Computed values

CuPd₂Sn (Fm3̄m), in the HfPd₂Sn lattice / SCAN / D(E) averaged from about 0.2 eV below to about 0.2 eV above EF: 0.426 states/eV per atom / Fermi-surface average of vF: 8.587 10⁵ m/s
ZnHfN₂ (I4₁/amd) / PBEsol / formation energy from the elements: -1.1 eV per atom
LaYO4 (P1), +3% biaxial strain in the (010) plane / PBEsol0 / volume: 14 Å³/atom
InTi2Mo (P4/mmm) / PET-OMat-S (machine-learned potential) / Voigt–Reuss–Hill shear modulus: 59.43 GPa / aggregate Young's modulus Y (VRH): 152.7 GPa / c11: 218.8 GPa / c12: 81.17 GPa / c13: 81.61 GPa / c33: 152.6 GPa
NaInSe₂ (P3̄m1), -1% (0001) biaxial strain / r2SCAN (remark: without LO-TO splitting) / highest Γ-point phonon frequency: 218 cm⁻¹
LaMgZn₂ (Amm2) / HSEsol / calculated Eg: 0.0 eV; vs measured: LaMgZn2 (phase not stated): band gap = 0 eV (a metal, no gap)
V₂GeSn (Pmm2) / PBEsol / formation energy from the elements: 0.1 eV per atom
MgCdZnTeO₆ (R3) / r2SCAN / electron effective mass m*: 0.29 m₀